Calculated properties

## HfCu₂S₂Se (C2/m), (001) facet, 13.3 Å thick film
DFT (r2SCAN) results
computed band gap: 0.79 eV

## Pd-Ni-In compound PdNi₃In₆ (P3m1)
hybrid DFT (HSE06) results
computed band gap: 0.00 eV

## tantalum tungsten germanide (TaWGe) (P6̄2m)
HSE12 results
computed band gap: 0.00 eV

## AgBi2O3F (P21/m), (010) surface, 8.9 Å film
hybrid DFT (HSE06) results
computed band gap: 3.07 eV

## Nb-Zn-Ga compound NbZnGa (P4/nmm), (100) facet, 7.3 Å thick film
hybrid DFT (HSE06) results
computed band gap: 0.00 eV

## Pd-Zn-In compound Pd₂ZnIn (Fm3̄m), (110) facet, 8.9 Å thick film
DFT (PBEsol) results
computed band gap: 0.00 eV

## NaKGe₂As₂, (112̄0)-cut slab, thickness: approx. 8 Å
hybrid DFT (HSE06) results
computed band gap: 0.96 eV

## francium lutetium sulfide (FrLuS₂), (112̄0)-cut slab, around 8 Å in thickness, indices relative to the ordered structure's axes, outermost Fr exchanged for Rb
hybrid DFT (HSE06) results
computed band gap: 3.20 eV

## cesium tin zinc telluride (Cs₂SnZn₂Te₄) (C2/m), (010) facet, 4.5 Å thick film
DFT (PBEsol) results
computed band gap: 1.38 eV

## ScHfZn2, (110) film, about 9 Å thick
BEEF-vdW results
computed band gap: 0.00 eV

## Hf-Pd-Ni-Al compound HfPdNiAl (P6̄m2), (112̄0) facet, 10.4 Å thick film
HISS results
computed band gap: 0.00 eV

## Sc-Ti compound ScTi₃ (Pmmn)
HISS results
computed band gap: 0.00 eV